Computed values

[harmonic transition-state theory on r²SCAN+rVV10//rev-vdW-DF2] step N2H4* + O* → NH2NH* + OH* on Ru(0001) with a preadsorbed O coverage of 9.8 nm⁻², 1.02 nm² cell (remark: the same calculation in rev-vdW-DF2 missed its lab check on clean surfaces' barriers; the layer rearranges into a higher form than its reference, and a lower one may exist): log10 of the forward rate constant in s⁻¹ at 200 °C, per site at unit coverages = 6.3, log10 of the forward rate constant in s⁻¹ at 300 °C, per site at unit coverages = 7.4, log10 of the forward rate constant in s⁻¹ at 400 °C, per site at unit coverages = 8.2, log10(k_rev/s⁻¹) at 300 °C, per site at unit coverages = 4.9
[harmonic transition-state theory on RPBE//rev-vdW-DF2] the reaction MoCl5* → MoCl4* + Cl* on Mo(110) precovered with 5.3 H per nm², 1.12 nm² cell (remark: it may split as it lands; may be too fast, as any rise to the separated fragments isn't counted; further bonds break past the saddle): log10 of the rate constant of the forward reaction in s⁻¹ at 200 °C = 12.5, log10 of the rate constant of the forward reaction in s⁻¹ at 300 °C = 12.5, log10 of the rate constant of the forward reaction in s⁻¹ at 400 °C = 12.5